Simulation summary

[r2SCAN meta-GGA] iridium(IV) oxide in P42/mnm, #136, In dissolved, chemical-potential range limited by precipitation of the pure elements or by vacancies forming spontaneously, without other compounds as competing phases (remark: this method missed its lab check): equilibrium activation energy Q for diffusion via Ir vacancies in the Ir-rich limit, measured from its lowest-energy site = 8.68 eV, equilibrium activation energy Q for diffusion via Ir vacancies in the O-rich limit, measured from its lowest-energy site = 5.83 eV